When the ligand transfer O* + SOCl2 → O-SOCl* + Cl*, which hands Cl to a top Ti atom (originally bonded to 5 O) on bare rutile-phase TiO$_{2}$(110) slab (1.15 nm² supercell) is calculated with r²SCAN+rVV10 (remark: sensitive to the slab's thickness), the Cl-Ti separation at the saddle point (bond formed in the reaction) is 2.55 Å, the S-O separation at the saddle point (bond formed in the reaction) is 2.18 Å, the interatomic S-Cl distance in the activated complex (bond cleaved by the reaction) is 2.46 Å and the lower bound on the magnitude of the transition-state imaginary frequency is 166 cm⁻¹.